DFT results

crystal  symmetry  case  functional  remark  result
second intermediate in the aqueous cleavage of the Sn-O bond of Sn(OH)3-OSi(OH)3 (a cluster model of a silicate of Sn) by HF2⁻  -  3 further explicit waters, etchant at 1 mol/L, a path on which the metal first binds the new group; at this point: with the bond whole and a new group other than water on the metal  ωB97M-V/SMD//B3LYP-D4  -  WBI(Sn–O_leaving) 0.53; intrinsic atomic orbital (IAO) charge on the Sn center 2.01 e; intrinsic atomic orbital (IAO) charge of the departing oxygen -1.05 e
Ga  Cmcm  (101) top surface, current along [10-1], single crystal with fully diffuse surfaces  r2SCAN + a Boltzmann size-effect model  not checked against measurements; the lattice has imaginary phonons at 295 K in one or more functionals  line resistivity at 295 K (5 nm CD, aspect ratio 1) 23.3 micro-ohm cm; line resistivity at 295 K (10 nm CD, aspect ratio 1) 16.5 micro-ohm cm; line resistivity at 295 K (20 nm CD, aspect ratio 1) 12.8 micro-ohm cm
HfO2 (polar orthorhombic Pca2₁) doped with Ca on 9.38% of the cation sublattice and charge-balanced by vacancies on 4.69% of O sites  -  stress-free, one quasi-random Hf29Ca3O61 cell, single domain, axis 1 the long one and 3 along the polarization as counted from fluorite  r2SCAN+rVV10  not checked against measurements; the polar phase is strongly distorted; a more distorted form of the stress-free polar phase is lower  piezoelectric coefficient d33 0.6 pm/V; piezoelectric coefficient d31 8.6 pm/V; piezoelectric coefficient d32 -5.7 pm/V; piezoelectric coefficient d15 11.4 pm/V; piezoelectric coefficient d24 10.6 pm/V; thin-film piezoelectric coefficient d33,f along c, substrate-clamped 0.68 pm/V
gas-phase dissociation SiCl2(SMe2) → SiCl(SMe2) + Cl  -  -  CCSD(T)//ωB97X-D3(BJ)  not checked against measurements  energy required to break the bond at T = 0 K 4.25 eV
amorphous InGaZnO4 cooled from the melt at 3 K/ps  -  nearest metal to an H on metal at an O vacancy holding one H (charge -1; with two electrons trapped on metals)  HSE06 ΔSCF on r2SCAN geometries  not checked against measurements; a learned potential made the glass; without the cell's charged background, about 0.2 eV higher per unit of positive charge; some sites may ionize in a larger cell; most sites are probably less stable than at charge +1  Zn 2p XPS binding-energy shift from the element's average in the defect-free film (mean over 7 Zn-occupied sites) 0.06 eV; min. ΔBE(Zn 2p) (7 Zn sites, vs. mean Zn BE of the defect-free film) -0.49 eV; XPS binding-energy shift of Zn 2p from the zinc average in the defect-free film (highest value among 7 sites where the probed atom is Zn) 0.24 eV
B31 nickel monosilicide  -  r2SCAN structure, axes b < a < c  PBEsol + Boltzmann transport with a constant mean free path  the same calculation in r2SCAN missed its lab check  Hall carrier density at 295 K from the absolute value of the average Hall coefficient 7.09 ×10²² cm⁻³; Hall mobility μH at 295 K per nanometer of mean free path 0.710 cm²/Vs
perovskite BaTiO3 with 7 Sn for Ti in 8 formula units  -  one quasi-random cell, stress-free  r2SCAN+rVV10  not checked against measurements  energy of formation from the perovskites, 0.125 BaTiO3 + 0.875 BaSnO3 -0.4 meV per formula unit
isolated slab with 6 metal-atom layers built from bulk antipolar Pbca HfO2 in the (100) orientation  -  indexed on a 10.0 × 5.2 × 5.0 Å cell, 2×1 cell, bare  one-shot HSE06 on r2SCAN+rVV10 orbitals and geometries  this method missed its lab check; the k-mesh can miss a band edge  depth of the bulk valence band maximum below the average of the two surface vacuum levels 9.44 eV
the reaction SiHCH3* → SiCH3* + H* on Ni(111)  -  -  harmonic transition-state theory on RPBE//rev-vdW-DF2  a stray imaginary mode, so a lower structure may lie near; no saddle was found on the path  common logarithm of the rate constant of the back reaction in s⁻¹ per site, at 300 °C and unit coverages 10.1
SiH2F adsorbate on Ni-terminated δ-Ni2Si(100) (lattice axes b < a < c)  -  -  rev-vdW-DF2  -  smallest bond length between Si of the adsorbate and Ni of the surface 2.21 Å; shortest Si-Si bond length at the adsorbate/surface interface 2.90 Å; smallest bond length between H of the adsorbate and Ni of the surface 1.63 Å; r(F–Si) within the adsorbate 1.61 Å; r(Si–H) within the adsorbate 1.66 Å
substitutional nitrogen impurity (N_O) in amorphous In-Ga-Zn-O of composition In:Ga:Zn = 5:1:6  -  at an O site originally bonded to Zn at 1.94 Å, Zn at 1.97 Å, Zn at 2.03 Å, In at 2.10 Å, Fermi level at the conduction band minimum, against ½N2 and ½O2  DD-PBE0  a learned potential made the glass; not checked against measurements, and a related check on crystals missed; one site in one model  charged-state formation energy (q = +1) 5.69 eV; charged-state formation energy (q = -1) 4.24 eV
pair of neutral As and Rb atoms in vacuum  -  lowest electronic state found, relative to the separate atoms  scalar-relativistic ωB97M-V  not checked against measurements  interaction energy at a separation of 0.7 Å 613.3 eV; interaction energy at a separation of 0.8 Å 368.2 eV; interaction energy at a separation of 0.9 Å 234.7 eV; interaction energy at a separation of 1 Å 155.2 eV; interaction energy at a separation of 1.1 Å 104.3 eV; interaction energy at a separation of 1.2 Å 70.35 eV
the reaction CH3CC* → CH2CC* + H* on N-terminated ε-TaN(10-11)  -  -  harmonic transition-state theory on RPBE//rev-vdW-DF2  -  log10 of the forward rate coefficient in s⁻¹ at 200 °C 8.5; log10 of the forward rate coefficient in s⁻¹ at 300 °C 9.3; log10 of the forward rate coefficient in s⁻¹ at 400 °C 9.8; common logarithm of the rate constant of the back reaction in s⁻¹ per site, at 300 °C and unit coverages 2.1
amorphous In-Ga oxide (In:Ga = 1:2)  -  O atom (bonded to 2 In and 1 Ga; 2.60 Å from the defect) at an O vacancy (charge +2; the missing O was bonded to 4 In; nearest metals In at 2.0 Å, In at 2.2 Å, In at 2.5 Å, Ga at 3.2 Å and In at 3.5 Å)  HSE06 on r2SCAN geometries  such values missed their lab check; a learned potential made the glass; includes a lasting rearrangement of the glass  C_Q (e²qQ/h) of ¹⁷O 4.98 MHz
protonolysis reaction SiH3N(CH3)2(g) + HCl(g) → SiH3Cl(g) + HN(CH3)2(g)  -  -  CCSD(T)//ωB97X-D3(BJ)  -  molar reaction enthalpy ΔrH at T = 298 K -37.7 kJ/mol
rutile titanium dioxide  -  Pd interstitial defect  G0W0 from r2SCAN + r2SCAN relaxation energies  a lower state may be missing; less sure for a partly filled d or f shell; a charge may not be stable; the host's gap is unsure; not converged with the cell's size; not checked against measurements  (+3/+4) CTL above the VBM 1.60 eV; (+2/+3) CTL above the VBM 1.76 eV